DFT results

GGA-PBE gives Sc5InN6 (space group Cmmm, No. 65) a d_max from In to its first coordination shell of 2.358 Å.

GGA-PBE gives InGaNAs (space group Pm, No. 6) ((001)-plane biaxial strain: -0.5%) a d_max from In to its first coordination shell of 2.472 Å and a perpendicular strain ε_⊥ along the (001) normal of 0.288 %.